Task: estimate the HISS result for TiTa₂NbS₈ (titanium tantalum niobium sulfide) (P2/m).
Answer: D(E) averaged from about 0.4 eV below to about 0.4 eV above E_F 0.362 states/eV per atom

Experiment gives Fe2O3 (R-3c) a band gap of 2.2 eV (hematite, direct).
Task: estimate the vdW-DF-cx result for α-iron(III) oxide.
Answer: computed energy band gap 0.00 eV

Q: What does DFT-LDA give for MoW₃NiSi₇ (molybdenum tungsten nickel silicide) (Pmm2)?
A: The D(E) averaged from about 0.4 eV below to about 0.4 eV above E_F is 0.538 states/eV per atom.

Task: estimate the DFT (PBEsol) result for TaAlRu intermetallic (Pmma).
Answer: D(E) averaged from about 0.4 eV below to about 0.4 eV above E_F 0.624 states/eV per atom, Voigt–Reuss–Hill shear modulus 80.46 GPa, VRH Young's modulus 212.2 GPa, Poisson's ratio (Hill) 0.319, longitudinal sound velocity v_l (polycrystalline) 5.197 km/s and transverse elastic wave velocity in the polycrystal 2.680 km/s

Q: What does OFR2 give for Hf5C4Se (R-3m) (remark: doubtful: it includes the strain energy of another functional's geometry)?
A: The E_f is -1.17 eV per atom.

Q: What does DFT-LDA give for C₅FeSe₅ (C2/c)?
A: The hole effective mass (harmonic mean over directions) is 1.188 m_0.

Q: What does DFT (PBEsol) give for ThPb (P4/mmm)?
A: The E_f is -0.34 eV per atom.

Task: estimate the hybrid DFT (HSE06) result for ZrPt2S4Se2 (P3m1).
Answer: computed minimum direct energy gap 1.633 eV and optical transition energy (median) 3.355 eV

Task: estimate the DFT (PBEsol) result for Fe₄Co₂PdNi intermetallic (P4mm).
Answer: computed energy band gap 0.00 eV

Task: estimate the r2SCAN+D3(BJ) result for H4GeNI3 (R3) (remark: doubtful: it relaxed to a cell whose proportions differ from the given one's by over 8%).
Answer: computed minimum direct energy gap 1.115 eV

Task: estimate the DFT (r2SCAN) result for Al₂CS (P4̄m2).
Answer: effective mass of electrons 0.27 m_0

Q: What does MVS give for ZrHfSeO₅ (Pm) (-1.5% uniaxial strain along [010], other dimensions held)?
A: The computed energy band gap is 1.29 eV.

Q: What does DFT (r2SCAN) give for CaIn₂SnO₆ (calcium indium tin oxide) (R3̄) (remark: doubtful)?
A: The hole effective mass (harmonic mean over directions) is 1.799 m_0.

Q: What does MACE-MPA-0 (machine-learned potential) give for GaIn₄B₂As₇ (Imm2)?
A: The bulk elastic modulus is 59 GPa.

Q: What does PET-OMat-S (machine-learned potential) give for FePd₂PtNi₄ intermetallic (Pmmm)?
A: The E_f is -0.05 eV per atom.

Q: What does DFT (r2SCAN) give for Nb₄Mn₃Fe intermetallic (Pmmm) (+1.6% biaxial strain in the (010) plane, other dimensions held)?
A: The computed energy band gap is 0.00 eV.